DFT results

ωB97M-V/SMD//B3LYP-D4 gives Ge(SiH3)3-H + HF (Ge-H cleavage in water, SiGe cluster model) (adduct-free direct pathway, 1 M etchant, 3 added explicit waters) (remark: this method missed its lab check) an electronic energy of the pre-reaction complex with respect to the separated reactants of -18.7 kJ/mol, an electronic energy of the transition state relative to the separated reactants (Ge-F forms, Ge-H breaks and H transfer) of 112.7 kJ/mol and a ΔE_el(separated reactants → product complex) of -2.0 kJ/mol.